Simulation summary

Within r²SCAN, orthorhombic Pd3Ga2Al8 (space group Cmmm) is found to have an electrons per atom (filled shells, Al 3p) of 2.0 and a band centre from the Fermi level (filled shells, Al 3p) of -4.28 eV. trigonal W2MoSe2S4 (space group P3m1) was studied in HSE, where its theoretical band gap equals 1.0 eV. TmRu4B4 (space group I41/acd) was studied in r²SCAN, where its resistivity times mean free path along worst axis equals 24.5 ×10⁻¹⁶ Ω m². CsRbSiSeS2 (space group C2/m) was studied in r2SCAN+rVV10, where its electrons per atom (filled shells, Cs 5p) equals 6.0, its band centre from the valence band top (filled shells, Cs 5p) equals -7.71 eV, its electrons per atom (filled shells, Rb 4p) equals 6.0, its band centre from the valence band top (filled shells, Rb 4p) equals -10.20 eV, its electrons per atom (filled shells, Si 3p) equals 2.2 and its electrons per atom (filled shells, Se 4p) equals 4.9.